Calculations on PtLiAgH2 (C2/c) with PBEsol yield a mean distance from Ag to its nearest neighbour of 1.897 Å.